First-principles data

We ran r²SCAN with semicore states on an O atom (bonded to 3 In and 1 Ga at 1.86 to 2.39 Å) in amorphous oxide of In and Ga in the atomic ratio 3:1 (defect-free, quenched sample 7) (remark: such values missed their lab check; a learned potential made the glass) and found that its ¹⁷O C_Q is -4.01 MHz.
When an O atom (bonded to 3 In; 3.28 Å from the defect) at an O vacancy holding one H (charge +1; as H on metal; the missing O was bonded to 4 In; nearest metals In at 2.0 Å, In at 2.5 Å, In at 2.6 Å, In at 3.4 Å and In at 4.2 Å) in amorphous In-Ga-Zn-O (In:Ga:Zn = 10:1:1) is calculated with r²SCAN (remark: such values missed their lab check; a learned potential made the glass), the ¹⁷O C_Q is 4.24 MHz and the ηQ is 0.43.
When an O atom (bonded to 4 Zn; 3.48 Å from the defect) at interstitial H (charge -1; as a hydroxyl; nearest metals Zn at 2.4 Å, Zn at 2.5 Å, Zn at 2.5 Å, Zn at 2.8 Å and Zn at 3.1 Å) in amorphous oxide of Ga and Zn in the atomic ratio 1:5 is calculated with r²SCAN (remark: such values missed their lab check; a learned potential made the glass; it may ionize in a larger cell; metals trap two of the electrons, and in HSE06 such forms are almost never as stable as charge +1), the ¹⁷O C_Q is -1.91 MHz and the ηQ is 0.72.
We ran HSE06 on r²SCAN geometries on an O atom (bonded to 3 In; 2.76 Å from the defect) at an O vacancy holding two H (charge +2; as one H on metal and a hydroxyl; the missing O was bonded to 4 In; nearest metals In at 2.1 Å, In at 2.2 Å, In at 2.5 Å, In at 2.6 Å and Ga at 3.6 Å) in amorphous oxide of In and Ga in the atomic ratio 2:1 (remark: such values missed their lab check; a learned potential made the glass) and found that its ¹⁷O C_Q is 5.98 MHz.
We ran LAK on r²SCAN geometries on an O atom (bonded to 3 In and 1 Ga at 1.91 to 2.39 Å) in amorphous In-Ga-Zn-O (In:Ga:Zn = 2:3:1) (defect-free, quenched sample 5) (remark: such values missed their lab check; a learned potential made the glass; the sign means little, as η is near 1) and found that its ¹⁷O C_Q is -3.86 MHz.
When an O atom (bonded to 3 In; 3.80 Å from the defect) at an O vacancy (charge 0; the missing O was bonded to 3 In; nearest metals In at 1.8 Å, In at 1.9 Å, In at 2.4 Å, Zn at 3.0 Å and In at 3.8 Å) in amorphous oxide of In and Zn in the atomic ratio 5:1 is calculated with HSE06 on r²SCAN geometries (remark: such values missed their lab check; a learned potential made the glass), the ¹⁷O C_Q is 3.11 MHz.
When an O atom (bonded to 1 In and 2 Ga; to 2 In and 2 Ga without the defect; 2.32 Å from the defect) at an O vacancy holding two H (charge 0; as two H on metals; the missing O was bonded to 2 In, 1 Ga and 1 Zn; nearest metals Zn at 1.7 Å, Ga at 2.0 Å, In at 2.8 Å, In at 2.8 Å and In at 3.2 Å) in amorphous In-Ga-Zn-O (In:Ga:Zn = 3:2:1) is calculated with HSE06 on r²SCAN geometries (remark: such values missed their lab check; a learned potential made the glass; includes a lasting rearrangement of the glass), the ¹⁷O C_Q is 4.11 MHz.
When an O atom (bonded to 3 In and 1 Ga; 3.70 Å from the defect) at interstitial H (charge -1; as H on metal; nearest metals In at 1.8 Å, In at 2.2 Å, In at 2.8 Å, Ga at 3.6 Å and In at 3.6 Å) in amorphous In-Ga-Zn-O (In:Ga:Zn = 3:1:1) is calculated with r²SCAN (remark: such values missed their lab check; a learned potential made the glass; the structure isn't a minimum in HSE06; usually not the lowest form at this charge; includes a lasting rearrangement of the glass), the ¹⁷O C_Q is 4.71 MHz and the ηQ is 0.48.